DFT results

InGaS2 in P-6m2; PBE+D3(BJ); hole conductivity effective mass (directional harmonic mean): 0.357 m₀